Within BEEF-vdW, WRu2Ir in P4/mmm (remark: without LO-TO splitting) is found to have a maximum zone-center phonon frequency (no LO-TO splitting) of 185 cm^-1.

MgPd2As in Fm-3m was studied in r2SCAN, where its density equals 8.296 g cm⁻³, its average nearest-neighbor distance ⟨dNN⟩ equals 2.727 Å, its lattice constant a equals 6.298 Å and its mean As-site bond distance (CN = 8) equals 2.727 Å.

Within r2SCAN+D3(BJ), Al3InO4Cl4 in Fmm2 is found to have a highest phonon frequency at q = 0 for the cell used in the calculation of 805.3 cm^-1 and an InOCl–AlOCl mixing energy (Pmmn endmembers as reference) of 40.24 meV/atom.

Within SevenNet-l3i5 (machine-learned potential), Pt8AgAu in P2/m is found to have a compression modulus of 211 GPa.

Within HSE12, MgMnPt2 in Pmmm (4.5 GPa) is found to have a computed band gap Eg of 0.00 eV.

HfNb2Te6 in P-31m was studied in rVV10, where its near-Fermi-level density of states (DOS, window half-width ≈ 0.4 eV) equals 0.626 states/eV per atom, its Hill shear modulus equals 21.45 GPa, its polycrystalline Young's modulus (Hill) equals 53.28 GPa, its highest phonon frequency at q = 0 for the cell used in the calculation equals 217.6 cm^-1, its HfTe2–NbTe2 mixing energy (P-3m1 endmembers as reference) equals 22.27 meV/atom and its Poisson's ratio (Hill) equals 0.242.

Within r2SCAN, BaMg2AgGa in I4mm (at the lattice parameters of BaMg2InGa) is found to have a bulk resistivity at room temperature of 58.4 micro-ohm cm.

BaMgAl in I4/mmm was studied in PBEsol, where its ΔHf equals -0.13 eV per atom.